{"compound": "P4/nmm ZrSiSe(001) on C2/c SrSiO3(11-1)", "method": "r2SCAN+rVV10 with HSE06 band edges", "remark": "this method failed a lab check: a barrier's change between two metals on one substrate", "n-type Schottky barrier height [eV]": 2.83, "p-type Schottky barrier height [eV]": 3.63}
{"compound": "Ti2Ga/4H-SiC(000-1)", "method": "r2SCAN with HSE06 band edges", "remark": "this method failed its lab check", "n-type Schottky barrier height [eV]": 0.65, "p-type Schottky barrier height [eV]": 2.48}